First-principles data

| compound | case | functional | remark | result |
|---|---|---|---|---|
| atomic H adsorbed on Ni/Si-terminated NiSi(111) precovered with 2.6 H per nm² | 1.54 nm² cell | rev-vdW-DF2 | the layer rearranges into a higher form than its reference, and a lower one may exist | shortest H–Si bond length between adsorbate and surface 1.50 angstrom |
| SiH3SiHSiH3 adsorbed on Si-terminated tetragonal MoSi2(112) precovered with 12.1 O per nm² | 1.24 nm² cell | rev-vdW-DF2 | the surface itself rearranges; the layer has a lower arrangement that the search missed; may include a further rebuilding of the surface | shortest H–Si bond length between adsorbate and surface 1.82 angstrom; shortest adsorbate-surface Si-Si bond length 2.39 angstrom; longest Si-H bond length in the adsorbate 1.55 angstrom; intra-adsorbate Si–Si bond length 2.34 angstrom |